Formula; System; Functional; Remark; Result
a-InGaZnO4 obtained at a quenching rate of 270 K ps⁻¹; O atom (bonded to 1 In and 2 Ga at 1.84 to 2.13 Å), defect-free, quenched sample 3; r²SCAN; "such values missed their lab check; a learned potential made the glass"; "C_Q (e²qQ/h) of ¹⁷O 5.82 MHz; EFG asymmetry parameter η 0.56"
amorphous indium gallium zinc oxide with an atomic ratio of In:Ga:Zn = 4:1:1; "Zn atom (bonded to 4 O; 3.21 Å from the defect) at an O vacancy (charge +2; the missing O was bonded to 3 In and 1 Zn; nearest metals In at 2.4 Å, In at 2.4 Å, In at 2.5 Å, Zn at 2.5 Å and Zn at 3.2 Å)"; r²SCAN; "not checked against measurements; a learned potential made the glass; without the cell's charged background, about 0.2 eV higher per unit of positive charge; with the core hole its sign may differ"; "initial-state Zn 1s binding energy relative to the average for zinc in the defect-free film -0.12 eV; initial-state Zn 1s core-level shift (CLS) from the same atom's binding energy in the pristine structure -0.06 eV"
zircon-type ZrSiO4; zirconium vacancy defect, charge +1, spin 1/2, about C1 symmetry, nucleus: Zr with 8 O at 2.09 to 2.30 Å, 4.21 Å from the atom with the most spin; PBEsol on HSE06 geometries; "the state is in doubt; the isotropic part is numerically unsure by about 3 MHz; the isotropic part lacks core polarization"; isotropic hyperfine parameter a for zirconium-91 0.90 MHz
aqueous-phase hydrolysis of the Si-C linkage by H3O⁺ in the Si(OH)3-CH3 cluster representing a low-κ organosilicate dielectric; 3 further explicit waters, etchant at 1 mol/L, dissociative path; B3LYP-D4/C-PCM; "this method missed its lab check; probably too high, as the hydronium must stay beside the bond"; Gibbs free energy rise ΔG (25 °C, between the two barrier-defining points of ωB97M-V) 173.4 kJ mol⁻¹
amorphous indium gallium zinc oxide with an atomic ratio of In:Ga:Zn = 2:3:1; "H atom (of a hydroxyl; nearest O at 0.992 and 1.64 Å; its O has Zn at 1.96 Å (which has 4 O), In at 2.20 Å (4 O), In at 2.23 Å (6 O)) at interstitial H (charge -1; as a hydroxyl; nearest metals Zn at 2.5 Å, Ga at 2.6 Å, In at 2.8 Å, In at 2.9 Å and In at 3.0 Å)"; LAK on r2SCAN geometries; "such values missed their lab check, which had only other elements; a learned potential made the glass; metals trap two of the electrons, and in HSE06 such forms are almost never as stable as charge +1; includes a lasting rearrangement of the glass"; "²H C_Q 0.207 MHz; EFG asymmetry parameter η 0.01"
monoclinic HfO2; chromium-for-hafnium substitution, net spin 3 μB at charge -1 and 4 μB at charge -2; DD-r2SCAN; "one vibration describes it poorly; the host also self-traps holes; such values missed their lab check"; FWHM at 0 K of the luminescence from hole capture by a centre of charge -2 0.48 eV
the first intermediate in the aqueous cleavage of the Al-O bond of Al(OH)2(H2O)-OSi(OH)3 (a cluster model of a silicate of Al) by NH2OH (by its O); "3 further explicit waters, etchant at 1 mol/L, a path on which the metal first binds the new group; at this point: with the bond whole and a new group other than water on the metal"; ωB97M-V/SMD//B3LYP-D4; -; "WBI of the Al–O bond to the leaving group 0.58; IAO charge on the central Al atom 1.52 e; IAO atomic charge on the departing O atom -1.07 e"
Zr-doped Σ9 (221)[1-10] symmetric tilt grain boundary of fcc Cu; one solute atom per 0.77 nm²; RPBE; the same calculation in r2SCAN missed its lab check; ΔE_seg for the most stable segregation site, bulk Cu substitutional reference (negative = attractive) -0.58 eV
gas-phase ion-pair formation e⁻ + AsMe2(iPr) → AsMe2⁻ + iPr⁺ + e⁻; -; CCSD(T)//ωB97X-D3(BJ); not checked against measurements; 0 K thermochemical threshold energy 9.30 eV
an extra Co atom in hydrogenated amorphous silicon carbide (SiC:H) with 42% H; charge +2, Fermi level at mid-gap, mean over cells' lowest sites; r2SCAN+rVV10 on r2SCAN geometries; "not checked against measurements; the glass is a bond-switching model; charge or spin leaves the guest in some cells"; "E_sol vs. bulk Co 4.09 eV; solution energy with a gas-phase Co atom as reference -0.80 eV"
dissociation of adsorbed HCHO into CH2* and O* on Al-terminated θ-CuAl2(001); -; harmonic transition-state theory on rev-vdW-DF2; this method missed its lab check on barriers; "lg(k_fwd/s⁻¹) at 200 °C 7.3; lg(k_fwd/s⁻¹) at 300 °C 8.4; lg(k_fwd/s⁻¹) at 400 °C 9.3; 300 °C reverse rate constant per site at unit coverages, log10(k/s⁻¹) -6.9; log10 of the reaction probability per gas-surface collision at 300 °C 0.0"
aqueous-phase reaction between H2O2 and SiH(SiH3)3 forming SiH(OOH)(SiH3)2 and SiH4; undissociated molecules at 1 mol/L in pure water, no explicit solvent; LC-ωPBE-D3(BJ)/SMD//B3LYP-D4; checked against only a few measurements; ΔG at 25 °C -28.4 kJ mol⁻¹